First-principles data

## Nb3TiO8 (niobium titanium oxide) in P-43m, No. 215
PBEsol results
lowest ω_opt(Γ) (< 0 if imaginary): -58.69 cm^-1

## Cd5S2SeTe2 in R3m
Stillinger-Weber (force field) results
lowest ω_opt(Γ) (< 0 if imaginary): 36.13 cm^-1

## MgHg2SeTe2 in P3m1, No. 156
r²SCAN results
lowest ω_opt(Γ) (< 0 if imaginary): 17.52 cm^-1

## cubic Ag2O in Pn-3m
LDA results
lowest ω_opt(Γ) (< 0 if imaginary): 40.36 cm^-1

## w-BN in P63mc, +2% biaxial strain in the (10-10) plane, other dimensions held
GFN1-xTB (tight binding) results
lowest ω_opt(Γ) (< 0 if imaginary): 451.7 cm^-1

## Ga2S2Se in P-3m1, No. 164, lattice parameters set to Al2S2Se values
PBE+D3(BJ) results
lowest ω_opt(Γ) (< 0 if imaginary): -141.6 cm^-1

## Pb2HfNbO6 in P4mm
MACE-MPA-0 (machine-learned potential) results
lowest ω_opt(Γ) (< 0 if imaginary): 36.00 cm^-1

## ordered Sn0.25Si0.75 in R3m, No. 160
SevenNet-0 (machine-learned potential) results
lowest ω_opt(Γ) (< 0 if imaginary): 93.21 cm^-1

## ThCoAl4 in Cmcm
PET-OMat-S (machine-learned potential) results
lowest ω_opt(Γ) (< 0 if imaginary): 85.25 cm^-1

## ordered EuS0.5Te0.5 in R-3m, No. 166
PET-OMat-S (machine-learned potential) results
lowest ω_opt(Γ) (< 0 if imaginary): 76.18 cm^-1

## InSe in Pnnm
PBEsol results
lowest ω_opt(Γ) (< 0 if imaginary): 36.65 cm^-1

## wurtzite GaAs in P63mc, +3.6% uniaxial strain along [0001], other dimensions held
GFN1-xTB (tight binding) results
lowest ω_opt(Γ) (< 0 if imaginary): 51.39 cm^-1

## wurtzite BeO in P63mc, +1.12% shear strain between [0001] and [11-20]
PBEsol results
lowest ω_opt(Γ) (< 0 if imaginary): 323.6 cm^-1
ε∞ (isotropic average): 3.124
measured: unstrained BeO (P63mc): electronic permittivity 2.9 (square of refractive index)

## SnBiSbS4 in R3m, No. 160
LDA results
lowest ω_opt(Γ) (< 0 if imaginary): 39.32 cm^-1

## W3GeSi5 in Cm
PET-MAD-S 1.6 (machine-learned potential) results
lowest ω_opt(Γ) (< 0 if imaginary): 122.6 cm^-1

## SiO2 in I41/amd, +1.5% biaxial strain in the (100) plane
PBEsol results
lowest ω_opt(Γ) (< 0 if imaginary): 323.9 cm^-1
ε∞ (isotropic average): 3.279
measured: unstrained SiO2 (amorphous): electronic permittivity 2.25